Calculated properties

CuAg5 in Pmmm, No. 47 | DFT-PBEsol (remark: without LO-TO splitting) | highest phonon wavenumber at q = 0 (without LO–TO splitting): 185 cm^-1